Simulation summary

Calculations on the Si-N cleavage reaction in silicon nitride wet etching by aqueous H2PO4⁻ (model cluster Si(NHSiH3)(NH2)2-NHSiH3) (associative attack at 1 molar etchant, with 3 more water molecules included explicitly) with ωB97M-V/SMD//B3LYP-D4 (remark: this method missed its lab check) yield a third-step (Si–N bond scission) transition-state electronic energy relative to the reactants at infinite separation of -65.2 kJ mol⁻¹ and an electronic energy of the post-reaction complex with respect to the separated reactants of -106.2 kJ mol⁻¹.